{"formula": "InGaZnO₄ in a low-density amorphous state at 5.53 g/cm³", "case": "O atom (bonded to 4 In; 3.16 Å from the defect) at interstitial H (charge -1; as H on metal; nearest metals In at 1.8 Å, In at 2.3 Å, Ga at 3.2 Å, Zn at 3.5 Å and Ga at 3.5 Å)", "xc": "LAK on r2SCAN geometries", "remark": "such values missed their lab check; a learned potential made the glass; usually not the lowest form at this charge", "quadrupole coupling C_Q of ¹⁷O [MHz]": 2.47}